{"compound": "Sc₅YC₂", "space_group": "C2/m, monoclinic", "method": "HSEsol", "calculated band-gap energy [eV]": 0.0}
{"compound": "Pt₃CaP", "space_group": "I4mm, tetragonal", "method": "HSE", "calculated band-gap energy [eV]": 0.0, "observed": "Pt3CaP (antiperovskite-based tetragonal, P4/nmm): band gap 0 eV (a metal, no gap)"}
{"compound": "SnIrMnTi", "space_group": "F4̄3m, cubic", "system": "neutral Ir-on-Sn antisite (Ir(Sn)), supercell of 32 atoms", "method": "LDA", "remark": "doubtful", "total spin magnetic moment of the cell [μB]": 0.003, "maximum local spin moment [μB]": 0.000}
{"compound": "PtFe₃(0001) surface", "space_group": "R3̄m, rhombohedral", "system": "d_slab = 4.3 Å", "method": "r²SCAN", "total magnetic moment per atom [μ_B/atom]": 2.4}
{"compound": "FeSbSe(100) surface", "space_group": "P2₁/c, monoclinic", "system": "d_slab = 11.3 Å", "method": "LDA", "calculated band-gap energy [eV]": 0.0}
{"compound": "Sr₄SbAs", "space_group": "P4/mmm, tetragonal", "system": "Y substituting for Sr (Y(Sr)), substituted fraction x = 1/16", "method": "r2SCAN-L", "remark": "doubtful: it includes the strain energy of another functional's geometry", "substitutional energy [eV]": 0.8}
{"compound": "Hf₂Zr₂S₆TeSe", "space_group": "Cm, monoclinic", "method": "TM", "calculated band-gap energy [eV]": 0.0}
{"compound": "In₂Zn₃Ge₃N₈", "space_group": "Cmm2, orthorhombic", "system": "neutral Zn vacancy (V(Zn)) (2-fold site), pure-element reservoirs, 32-atom supercell", "method": "r²SCAN", "remark": "doubtful: the cell, or its vacuum, may be too small for this result", "defect formation energy [eV]": 2.8}